Computed values

CCSD(T)//ωB97X-D3(BJ) predicts that the gas-phase dissociative ionization e⁻ + HfCl(OMe) → HfCl⁺ + OCH3 + 2 e⁻ (remark: not checked against measurements; the spin-orbit correction may lower a closed shell slightly too much) has a thermochemical threshold at 0 K of 12.53 eV. LAK on r2SCAN geometries gives a Ga atom (bonded to 5 O at 1.84 to 2.31 Å) in amorphous 2:2:1 indium-gallium-zinc oxide (quenched structure 3, no defects) (remark: such values missed their lab check; a learned potential made the glass) a ⁷¹Ga quadrupolar coupling constant C_Q of -23.8 MHz. HSE06 on r2SCAN geometries gives a Ga atom (with a share of the trapped electrons; neighbours O at 1.84, 1.91 and 1.91 Å; nearest metal In at 2.64 Å; 1.71 Å from the defect) at an O vacancy holding one H (charge -1; as H on metal; the missing O was bonded to 1 In, 1 Ga and 1 Zn; nearest metals In at 1.6 Å, Ga at 1.7 Å, Zn at 2.5 Å, Zn at 2.7 Å and Ga at 3.7 Å) in amorphous InGaZnO4 (remark: such values missed their lab check; a learned potential made the glass; metals trap two of the electrons, and in HSE06 such forms are almost never as stable as charge +1) a ⁷¹Ga quadrupolar coupling constant C_Q of -13.2 MHz and a η (EFG) of 0.68. HSE06 (partly with r2SCAN force constants) + T-matrix and Boltzmann transport gives Te on C's site in 4H-SiC in P63mc (4H polytype, quasi-cubic (k) C site, neutral, 1e20 defects/cm³, 300 K, relaxation-time approximation) (remark: the same calculation in r2SCAN missed its lab check; from a small supercell, whose images affect the defect strongly) a frequency at which the cumulative κ$_{L}$ reaches 50% of its total of 2.4 THz and a phonon mean free path at 50% cumulative thermal conductivity of 840 nm.